Calculated properties

compound; space group; case; functional; remark; hole mass (harmonic mean over directions) [m_e]
B6NP4As; P3m1; at 10 GPa; PBEsol; doubtful: the gap is so narrow that the bands may be inverted; 0.344